First-principles data

Q: What does r2SCAN+rVV10 give for neutral Liᵢ in Cs₃MnH₅ (I4/mcm) (36-atom cell, chemical potentials of the pure elements)?
A: The formation energy is 0.7 eV.

Q: What does DFT-HSE06 give for neutral Cu_Pt in HfPtPdCu (I4̄m2) (32-atom cell, chemical potentials of the pure elements) (remark: doubtful: it includes the strain energy of another functional's geometry)?
A: The formation energy is 1.9 eV.

Q: What does DFT-HSE06 give for neutral V_Mg (site 2 of 2) in Mg₃Hf₂TiN₆ (C2/m) (36-atom cell, chemical potentials of the pure elements) (remark: doubtful: it includes the strain energy of another functional's geometry)?
A: The formation energy is 6.9 eV.

Q: What does optB88-vdW give for neutral Cᵢ in Mg₃Ni₂Ga (Fd3̄m) (24-atom cell, chemical potentials of the pure elements) (remark: doubtful: it includes the strain energy of another functional's geometry)?
A: The formation energy is 1.9 eV.

Q: What does mBEEF give for neutral Sr_Ca (site 2 of 2) in SrCa₂YSe₄ (P2/m) (32-atom cell, chemical potentials of the pure elements) (remark: doubtful: it includes the strain energy of another functional's geometry)?
A: The formation energy is 0.2 eV.

Task: estimate the mBEEF result for neutral V_Sr in Sr₂Ag₄ZnAl₃ (P4̄m2) (40-atom cell, chemical potentials of the pure elements) (remark: doubtful: it includes the strain energy of another functional's geometry).
Answer: formation energy 3.1 eV

Q: What does DFT-r2SCAN give for a neutral Hf vacancy in MgSc2HfN4 (P2/m) (32-atom cell, from the pure elements)?
A: The formation energy is 11.8 eV.

Task: estimate the DFT-HSE06 result for a neutral Ga vacancy in YPt4GaAl2 (R-3m) (32-atom cell, from the pure elements) (remark: doubtful: it includes the strain energy of another functional's geometry).
Answer: formation energy 1.5 eV

Task: estimate the DFT-HSE06 result for neutral V_Cu in TiNi₄Cu (F4̄3m) (24-atom cell, chemical potentials of the pure elements) (remark: doubtful: it includes the strain energy of another functional's geometry).
Answer: formation energy 2.0 eV

Task: estimate the DFT-HSE06 result for neutral V_P (site 5 of 6) in GaAl₄B₃P₈ (Cm) (32-atom cell, chemical potentials of the pure elements) (remark: doubtful: it includes the strain energy of another functional's geometry).
Answer: formation energy 2.6 eV

Task: estimate the DFT-HSE06 result for neutral Ag_In in Y₃IrPtAgIn₃ (P3) (27-atom cell, chemical potentials of the pure elements) (remark: doubtful: it includes the strain energy of another functional's geometry).
Answer: formation energy 0.8 eV

Q: What does r2SCAN+rVV10 give for a neutral In-on-Pd antisite (site 1 of 5) in WPd12In3 (P4/mmm) (32-atom cell, from the pure elements)?
A: The formation energy is 0.8 eV.

Q: What does DFT-PBEsol give for neutral V_Al (next to 6 Ni) in Hf₂Ni₃CuAl₂ (P3m1) (32-atom cell, chemical potentials of the pure elements)?
A: The formation energy is 3.5 eV.

Q: What does DFT-HSE06 give for a neutral S vacancy (site 7 of 8) in Nb3WS8 (Cm) (36-atom cell, from the pure elements) (remark: doubtful: it includes the strain energy of another functional's geometry)?
A: The formation energy is 1.9 eV.

Q: What does optB88-vdW give for neutral V_Te in Ag₂HgSnTe₄ (I4̄2m) (32-atom cell, chemical potentials of the pure elements) (remark: doubtful: it includes the strain energy of another functional's geometry)?
A: The formation energy is 1.1 eV.

Q: What does AM05 give for a neutral Al-on-Ir antisite (11-fold site) in Ir3Al4 (R-3m) (28-atom cell, Al-rich) (remark: doubtful: it includes the strain energy of another functional's geometry)?
A: The formation energy is -0.9 eV.